Simulation summary

According to LAK on r2SCAN geometries, a Ga atom (bonded to 4 O; 3.04 Å from the defect) at interstitial H (charge +1; as a hydroxyl; nearest metals In at 2.6 Å, Ga at 2.8 Å, In at 2.8 Å, Ga at 3.0 Å and Ga at 3.0 Å) in amorphous indium gallium oxide with an atomic In:Ga ratio of 1:1 (remark: such values missed their lab check; a learned potential made the glass) has a quadrupole coupling C_Q of ⁷¹Ga of 18.4 MHz. At the ωB97M-V//ωB97X-D3(BJ) level, the gas-phase ligand exchange Pt(CH3)2(cod) + AlH3 → PtH(CH3)(cod) + AlH2(CH3) (cod: 1,5-cyclooctadiene) (remark: not checked against measurements; one step's saddle wasn't found in DFT) shows a transition-state enthalpy at 298 K (relative to the separated reactants, singlet path, step 1 of 2) of -56.2 kJ/mol. At the scalar-relativistic r2SCAN level, a pair of neutral Sc and Au atoms in vacuum (lowest electronic state obtained, classical binary collision, repulsive part of the potential only, scandium on gold at rest, incident energy in the lab frame) (remark: not checked against measurements) shows a nuclear stopping cross section (at 123 eV) of 161 eV Å², a nuclear stopping cross section (at 368 eV) of 308 eV Å², a nuclear stopping cross section (at 1228 eV) of 578 eV Å² and a nuclear stopping cross section (at 3685 eV) of 924 eV Å². At the DFT-HSE06 level, interstitial Cr in HfO2 (Pca21) (with the pure elements as reservoirs) (remark: a lower state may be missing; an unsure finite-size correction; a hybrid suits this metal reservoir poorly; not checked against measurements) shows a formation energy with Fermi level at valence band top (charge +5) of -7.76 eV. At the r2SCAN+rVV10 level, the perovskite compound CaZrO3 (orthorhombic Pnma film, (110) epitaxy, isotropic in-plane strain -2%) (remark: not checked against measurements) shows an effective coordination number of Zr of 6, a largest displacement of Zr from its ideal site of 0.00 Å and a largest displacement of O from its ideal site of 0.68 Å. According to CCSD(T)//ωB97X-D3(BJ), the gas-phase ligand-exchange reaction BCl3 + AlI3 → BCl2I + AlClI2 (remark: not checked against measurements; its basis overbinds saddles with such heavy atoms, so the barrier is probably too low) has a transition-state enthalpy at 298 K (relative to the separated reactants, singlet path, step 2 of 2) of -4.9 kJ/mol. At the r2SCAN+rVV10 level, the reaction SiHCl(g) + H* → SiH2Cl* (insertion in a surface bond) at a surface Ge atom next to Ge on H-terminated Si(001)-(2×1) (surface cell area 2.36 nm²) (remark: not checked against measurements) shows an adsorption energy before reaction (negative if bound) of -0.95 eV and a reaction energy (from the separated reactants to the product) of -2.68 eV. At the ωB97M-V//ωB97X-D3(BJ) level, electron attachment to an isolated V(OH)4 molecule with dissociation into neutral V(OH)3 and the OH⁻ anion (remark: not checked against measurements) shows a thermochemical threshold energy at 0 K of 2.06 eV.